{"compound": "N substituting for O near the a-SiO₂/a-InGaZnO₄ interface", "system": "a-InGaZnO₄ side of interface 1, d = 6.5 Å", "method": "r2SCAN meta-GGA", "remark": "one site in one model; one charge is only metastable; the glass itself may hold the carrier; includes a wider rearrangement of the stack; an unsure charge correction; the same calculation in HSE06 missed its lab check", "(+4/+3) charge transition level above the VBM of amorphous InGaZnO₄ [eV]": 1.67}